Simulation summary

a single O vacancy near where Al₂O₃ meets the In-terminated (001) face of InP (0.1 Å into the amorphous Al2O3 from interface 1, the upper cation-terminated (001) face of InP against Al2O3, at a site bonded to 1 Al + 2 In) was studied in HSE06 (remark: one site in one model; a metastable level; includes a wider rearrangement of the stack; not converged with the cell's size; a lower structure may be missing; this method missed its lab check), where its ε(+2/+1) − E_VBM, InP equals 0.57 eV, its energy from the +2/+1 defect transition level up to the InP CBM equals 0.75 eV, its thermodynamic transition level ε(+2/+1) relative to the valence band maximum of amorphous Al₂O₃ equals 2.28 eV and its separation between the amorphous Al₂O₃ conduction-band edge and the +2/+1 trap level, EC − Et equals 3.16 eV.